{"compound": "Ba3ScTi2O9", "space_group": "P-3m1", "method": "SevenNet-0 (machine-learned potential)", "elastic constant C44 [GPa]": 70.81, "Poisson's ratio (Hill average)": 0.267, "longitudinal speed of sound in a polycrystal [km/s]": 6.527, "transverse speed of sound in a polycrystal [km/s]": 3.682, "elastic Debye temperature [K]": 509.5}
{"compound": "intermetallic MgPt₅Al₂", "space_group": "I4/mmm, No. 139", "method": "EAM (force field)", "remark": "doubtful: it relaxed to a cell whose proportions differ from the given one's by over 8%", "elastic constant C44 [GPa]": 67.69, "Poisson's ratio (Hill average)": 0.383, "longitudinal speed of sound in a polycrystal [km/s]": 4.458, "transverse speed of sound in a polycrystal [km/s]": 1.944, "elastic Debye temperature [K]": 263.1}
{"compound": "CuSr₂O₂ClBr", "space_group": "I4mm, No. 107", "method": "MACE-MPA-0 (machine-learned potential)", "elastic constant C44 [GPa]": 21.12, "Poisson's ratio (Hill average)": 0.255, "longitudinal speed of sound in a polycrystal [km/s]": 4.339, "transverse speed of sound in a polycrystal [km/s]": 2.489, "elastic Debye temperature [K]": 303.9}
{"compound": "intermetallic YTi₂Ga₂", "space_group": "I4/mmm, No. 139", "method": "PET-OMat-S (machine-learned potential)", "elastic constant C44 [GPa]": 54.87, "Poisson's ratio (Hill average)": 0.327}
{"compound": "lithium scandium lead oxide LiScPb₂O₆", "space_group": "R3, No. 146", "method": "SevenNet-0 (machine-learned potential)", "elastic constant C44 [GPa]": 42.18, "Poisson's ratio (Hill average)": 0.293}
{"compound": "Zn₂Hg₂SeTe₃", "space_group": "P3m1, No. 156", "method": "DFT-PBEsol", "elastic constant C44 [GPa]": 14.88, "Poisson's ratio (Hill average)": 0.335, "longitudinal speed of sound in a polycrystal [km/s]": 3.191, "transverse speed of sound in a polycrystal [km/s]": 1.589, "elastic Debye temperature [K]": 171.3}
{"compound": "SnNb₄C₂P", "space_group": "P6̄m2, No. 187", "method": "SevenNet-l3i5 (machine-learned potential)", "elastic constant C44 [GPa]": 58.37, "Poisson's ratio (Hill average)": 0.342, "longitudinal speed of sound in a polycrystal [km/s]": 5.758, "transverse speed of sound in a polycrystal [km/s]": 2.823, "elastic Debye temperature [K]": 382.9}
{"compound": "intermetallic Fe₂CoNi₄", "space_group": "I4/mmm, No. 139", "method": "MACE-MPA-0 (machine-learned potential)", "elastic constant C44 [GPa]": 118.8, "Poisson's ratio (Hill average)": 0.325, "longitudinal speed of sound in a polycrystal [km/s]": 5.665, "transverse speed of sound in a polycrystal [km/s]": 2.882, "elastic Debye temperature [K]": 428.9}
{"compound": "intermetallic Fe₅Co₃PdNi", "space_group": "P4mm, No. 99", "method": "SevenNet-l3i5 (machine-learned potential)", "elastic constant C44 [GPa]": 119.1, "Poisson's ratio (Hill average)": 0.316, "longitudinal speed of sound in a polycrystal [km/s]": 5.275, "transverse speed of sound in a polycrystal [km/s]": 2.737, "elastic Debye temperature [K]": 399.1}
{"compound": "lanthanum iridium tin antimonide LaIr₂SnSb", "space_group": "P4/nmm, No. 129", "method": "MACE-MPA-0 (machine-learned potential)", "elastic constant C44 [GPa]": 34.46, "Poisson's ratio (Hill average)": 0.395, "longitudinal speed of sound in a polycrystal [km/s]": 3.690, "transverse speed of sound in a polycrystal [km/s]": 1.537, "elastic Debye temperature [K]": 184.4}
{"compound": "Mg4AlSn", "space_group": "P4/mmm", "method": "PET-MAD-S 1.6 (machine-learned potential)", "elastic constant C44 [GPa]": 31.13, "Poisson's ratio (Hill average)": 0.244, "longitudinal speed of sound in a polycrystal [km/s]": 5.367, "transverse speed of sound in a polycrystal [km/s]": 3.124, "elastic Debye temperature [K]": 352.6}
{"compound": "intermetallic SrAg₄", "space_group": "I4/mmm, No. 139", "method": "PET-OMAD-S (machine-learned potential)", "elastic constant C44 [GPa]": 17.20, "Poisson's ratio (Hill average)": 0.408, "longitudinal speed of sound in a polycrystal [km/s]": 3.089, "transverse speed of sound in a polycrystal [km/s]": 1.218, "elastic Debye temperature [K]": 146.1}